Simulation summary

1. Al1 Ni2 Si1 in Fm-3m: r2SCAN meta-GGA net magnetic moment μ 0.00 μB per atom
2. Be3 N4 W1 in I-42m: DD-r²SCANH with spin-orbit coupling calculated E_gap 4.72 eV
3. Co2 Ge4 Y1 Zr1 in Immm: r2SCAN meta-GGA formation energy from the elements -0.61 eV atom⁻¹
4. anatase-type ZrO2: r²SCAN+rVV10 pressure coefficient of the mean refractive index -0.07 10⁻³ per GPa, maximum stress-optic coefficient 22.1 per TPa, highest AO figure of merit for longitudinal acoustic waves 0.61 10⁻¹⁵ s³/kg, highest value of the Brillouin figure n⁷p²/(ρv) 78.9 10⁻⁹ m² s/kg
5. Ir1 Mo1 Nb1 Pt1 in Pmm2: DFT-LDA mass density 16.02 g/cm3, density of states at the Fermi level 0.69 per eV per atom
6. Ta2BSe2 in P-3m1: r²SCAN+rVV10 mean atomic volume 18.0 Å³ per atom
7. C3 Hf4 Mg1 in R-3m: r2SCAN meta-GGA calculated E_gap 0.00 eV
8. Be2 C2 Si1 in P42/nmc: r2SCAN meta-GGA mass density 2.84 g/cm3, energy above the lowest-energy combination of other phases 187 meV/atom, E_coh 5.61 eV atom⁻¹
9. Ba1 Ge3 in P63/mmc: r2SCAN meta-GGA minimum plasma frequency over all directions 2.47 eV, largest principal plasma frequency 9.47 eV, √⟨v_F²⟩ 11.05 10⁵ m/s, resistivity × mean free path (ρλ) 18.4 10⁻¹⁶ Ω m², ρλ along the best axis 8.2 10⁻¹⁶ Ω m², product of bulk resistivity and mean free path along the least favourable axis 48.6 10⁻¹⁶ Ω m²
10. Na2W2O7 in Cmc21: r²SCAN+rVV10 mass density 6.43 g/cm3, energy above the lowest-energy combination of other phases -2 meV/atom, E_coh 5.90 eV atom⁻¹
11. CaIr2P2 in P3221: HSE06 hybrid DFT calculated E_gap 0.72 eV
12. HCN in Imm2: HSE06 hybrid DFT calculated smallest direct band-gap energy Eg,dir 8.43 eV